Crystal, Space group, Case, Functional, Remark, Result
solid Mg(C11H25N2Si)2 (C11H25N2Si has SMILES CC(C)[N-][Si](C)(C)CN1CCCCC1), -, "P21/c phase, molecular solid, 4 formula units in each primitive cell", rev-vdW-DF2, -, crystal density 1.114 g/cc; lattice parameter along the unique axis 10.420 Å
Nd-substituted polar orthorhombic ZrO2 with Nd on 6.25% of cation sites and 1.56% of the O sites vacant to compensate it, -, "(001) film, 0% biaxial strain, one Zr30Nd2O63 SQS", r²SCAN+rVV10, -, theoretical density 6.072 g/cc; effective polar phonon frequency 294 1/cm
solid Os(cod)(C6H4F2) (C6H4F2 has SMILES Fc1ccc(F)cc1), -, "molecular crystal, space group P212121, Z = 4 per primitive cell, hypothetical packing taken from the Ru analogue", rev-vdW-DF2, -, crystal density 2.359 g/cc; length of the shortest crystallographic axis 6.334 Å; intermediate lattice parameter 7.655 Å; largest lattice constant 23.953 Å
"N-substituted t-phase Hf0.5Zr0.5O2 (space group P42/nmc), 3.12% of anion sites N, 1.56% of O sites vacant for charge compensation", -, "epitaxially strained to the (111) plane of the polar phase at -2% biaxial strain, in its own lowest-energy orientation, single Hf16Zr16O61N2 SQS", r²SCAN+rVV10, "the tetragonal cell is distorted, and is tetragonal only on average", theoretical density 8.343 g/cc; effective polar phonon frequency 230 1/cm
trinickel silicide (Ni3Si), Pm-3m, "randomly distributed Si vacancies, 23% of Si sites or 5.8 defects per 100 total sites, initial magnetic moments parallel", DFT-PBEsol, -, calculated density 8.09 g/cc; volume dilatation referred to a perfect lattice of as many sites (uncertain by no less than 0.5 percentage points) -2.0 %
monoclinic (P21/c) HfO2 with N on 1.56% of the anion sites and H on 1.56% of the anion sites, -, "stress-free, Hf32O62NH cell", r²SCAN+rVV10, -, theoretical density 10.170 g/cc; effective polar phonon frequency 353 1/cm
solid Fe(C16H28P)2 (C16H28P has SMILES CCCc1[p-]c(CCC)c(CCC)c1CCC), -, "molecular crystal, space group P21/c, 4 formula units per primitive cell, an ordered model of a disordered crystal", rev-vdW-DF2, -, crystal density 1.191 g/cc; lattice parameter along the unique axis 17.421 Å
molybdenum (Mo), Im-3m, "tantalum atoms randomly occupying molybdenum lattice sites, 12.0 for every 100 atomic sites of the perfect crystal", DFT-PBEsol, -, calculated density 11.4 g/cc; volume dilatation referred to a perfect lattice of as many sites (uncertain by no less than 0.5 percentage points) 1.5 %